Computed values

| Crystal | Case | Functional | Remark | Result |
|---|---|---|---|---|
| α-cristobalite SiO2(101) surface with 4.9 single silanol groups/nm² | reaction O-Y(MeCp)2* + H2O → O-Y(MeCp)(OH)* + MeCpH (co-reactant's ligand exchange; following O-H* + Y(MeCp)3 → O-Y(MeCp)2* + MeCpH; the grafted Y is bonded to one O and one OH of the surface), cell area 1.63 nm² | RPBE//r2SCAN+rVV10 | not checked against measurements; includes a rearrangement of the surface | E(pre-reaction complex) − E(surface) − E(gas-phase reactant) -0.77 eV |
| Ge(100)-(2×1), with one H on each dimer atom | etch step (*Ge)2(*GeH)Ge• + CF4(g) → (*Ge)2(*GeH)GeF + CF3(g) (the dangling bond taking F from CF4), 1.28 nm² cell | HSE06-D3(BJ)//r2SCAN+rVV10 with a ωB97M-V cluster correction | not checked against measurements | E_ads = E(surface + reactant) − E(surface) − E(reactant) -0.16 eV; reaction energy from separated reactants to separated products 0.82 eV; reaction energy before product desorption (relative to isolated reactants) 0.67 eV; energy required to desorb the volatile reaction product 0.15 eV |
| Si(110) with one H bonded to every outermost Si atom | etch step (*Si)(*SiH)2SiBr + Br(g) → (*SiH)2SiBr2 + *Si• (Br• breaking the Si-Si back bond), 1.25 nm² supercell | HSE06-D3(BJ)//r2SCAN+rVV10 | not checked against measurements; without the halogen atom's spin-orbit coupling | E_ads of the reactant prior to reaction (more negative = stronger binding) -0.48 eV; reaction energy from the separated reactants to the product -1.07 eV |